Ag3HfCl8 (space group C222) by r2SCAN+rVV10 → magnetisation 0.014 T, spin polarisation at Fermi level -57 %